First-principles data

## SrPdFeAs2 [F222]
WC results
D(E) averaged from about 0.4 eV below to about 0.4 eV above EF: 0.549 states/eV per atom
maximum spin magnetic moment on a single atom: 2.507 Bohr magnetons

## S1 Se1 Ti1 [P-4m2, tetragonal]
MS-B86bl results
D(E) averaged from about 0.4 eV below to about 0.4 eV above EF: 0.201 states/eV per atom

## Hf4CN3 [C2/c], +4.5% shear strain between [010] and [100]
PBEsol results
D(E) averaged from about 0.4 eV below to about 0.4 eV above EF: 0.258 states/eV per atom
strain energy: 12.99 meV atom⁻¹
shearing stress (τ): 8.028 GPa

## niobium disulphide (NbS2) [P63/mmc, hexagonal], started as P63/mmc
GFN1-xTB (tight binding) results
remark: doubtful: it relaxed to a cell whose proportions differ from the given one's by over 8%
D(E) averaged from about 0.4 eV below to about 0.4 eV above EF: 0.919 states/eV per atom
second-order elastic constant C11: 102.7 GPa
second-order elastic constant C12: 60.00 GPa
second-order elastic constant C13: 45.43 GPa
second-order elastic constant C33: 199.9 GPa
second-order elastic constant C44: -5.92 GPa

## Ag1 Au3 Bi2 In2 [Cm, monoclinic]
MS0 results
D(E) averaged from about 0.4 eV below to about 0.4 eV above EF: 0.367 states/eV per atom

## Ti4NbMo3Fe4 [P2/m], at 16 GPa
r2SCAN-L results
D(E) averaged from about 0.4 eV below to about 0.4 eV above EF: 0.990 states/eV per atom

## ordered Sn0.25Si0.75Pb2 [P3m1, trigonal]
mBEEF results
D(E) averaged from about 0.4 eV below to about 0.4 eV above EF: 0.485 states/eV per atom

## Cr4SiN3 [P63/mmc]
PBEsol results
remark: not the ground state; doubtful
D(E) averaged from about 0.4 eV below to about 0.4 eV above EF: 0.703 states/eV per atom
spin polarisation of the electronic states near the Fermi level: 20.39 %
maximum spin magnetic moment on a single atom: 2.259 Bohr magnetons